Q: What does scalar-relativistic r²SCAN give for an isolated pair of neutral Be and Os atoms (lowest electronic state found, the interaction energy over the bare nuclei's repulsion) (remark: not checked against measurements; lacks spin-orbit coupling, which matters here)?
A: The screening function (0.7 Å apart) is 0.0253, the screening function (0.8 Å apart) is 0.0172, the screening function (0.9 Å apart) is 0.0117, the screening function (1 Å apart) is 0.00796, the screening function (1.1 Å apart) is 0.00532 and the screening function (1.2 Å apart) is 0.00352.

Q: What does scalar-relativistic r²SCAN give for the Kr–Cs pair (neutral atoms, isolated) (interaction energy as a fraction of the bare internuclear repulsion, lowest state identified) (remark: not checked against measurements)?
A: The screening function (0.7 Å apart) is 0.0243, the screening function (0.8 Å apart) is 0.0170, the screening function (0.9 Å apart) is 0.0123, the screening function (1 Å apart) is 0.00921, the screening function (1.1 Å apart) is 0.00707 and the screening function (1.2 Å apart) is 0.00547.

Task: estimate the scalar-relativistic r²SCAN result for an isolated pair of neutral V and Cu atoms (lowest electronic state found, the interaction energy over the bare nuclei's repulsion) (remark: not checked against measurements; r2SCAN's free V atom has a configuration that isn't the lowest in CCSD(T)).
Answer: screening function (1.4 Å apart) 0.00141, screening function (1.5 Å apart) 0.000885, screening function (1.6 Å apart) 0.000517, screening function (1.8 Å apart) 1.12e-05 and screening function (2 Å apart) -0.000271

Q: What does scalar-relativistic r²SCAN give for the V–Ba pair (neutral atoms, isolated) (interaction energy as a fraction of the bare internuclear repulsion, lowest state identified) (remark: not checked against measurements; r2SCAN's free V atom has a configuration that isn't the lowest in CCSD(T))?
A: The screening function (1.6 Å apart) is 0.00112, the screening function (1.8 Å apart) is 0.000471, the screening function (2 Å apart) is 0.000125, the screening function (2.2 Å apart) is -4.51e-05 and the screening function (2.4 Å apart) is -0.000132.

Task: estimate the scalar-relativistic r²SCAN result for the Ar–Tl pair (neutral atoms, isolated) (interaction energy as a fraction of the bare internuclear repulsion, lowest state identified) (remark: not checked against measurements; lacks spin-orbit coupling, which matters here).
Answer: screening function (1 Å apart) 0.00823, screening function (1.1 Å apart) 0.00607, screening function (1.2 Å apart) 0.00452, screening function (1.3 Å apart) 0.00337, screening function (1.4 Å apart) 0.00252 and screening function (1.5 Å apart) 0.00189

Q: What does scalar-relativistic r²SCAN give for the As–Tc pair (neutral atoms, isolated) (interaction energy as a fraction of the bare internuclear repulsion, lowest state identified) (remark: not checked against measurements; r2SCAN's free Tc atom has a configuration that isn't the lowest in CCSD(T))?
A: The screening function (1.6 Å apart) is 0.000571, the screening function (1.8 Å apart) is 2.45e-05, the screening function (2 Å apart) is -0.000220 and the screening function (2.2 Å apart) is -0.000316.

Q: What does scalar-relativistic r²SCAN give for an isolated pair of neutral Mn and Cu atoms (lowest electronic state found, the interaction energy over the bare nuclei's repulsion) (remark: not checked against measurements)?
A: The screening function (0.6 Å apart) is 0.0349, the screening function (0.7 Å apart) is 0.0228, the screening function (0.8 Å apart) is 0.0154, the screening function (0.9 Å apart) is 0.0106, the screening function (1 Å apart) is 0.00723 and the screening function (1.1 Å apart) is 0.00496.

Task: estimate the scalar-relativistic r²SCAN result for the Y–Nb pair (neutral atoms, isolated) (interaction energy as a fraction of the bare internuclear repulsion, lowest state identified) (remark: not checked against measurements; the basis may hold a barely bound electron too tightly).
Answer: screening function (0.35 Å apart) 0.100